Simulation summary

## monoclinic ZrO2 in P21/c, interstitial H complexed with Ta incorporated on the Zr sublattice (H_i–Ta_Zr), charge +1, spin 1/2, about C1 symmetry, nucleus: Zr with 7 O at 2.05 to 2.26 Å, 3.54 Å from the atom with the most spin
r2SCAN on HSE06 geometries results
remark: hardly checked against measurements for such a metal; this charge is never the stable one; the isotropic part is numerically unsure by about 3 MHz; the isotropic part lacks core polarization; in a test radical the isotropic part was over 25% off the all-electron value
isotropic hyperfine parameter a for zirconium-91: -4.74 MHz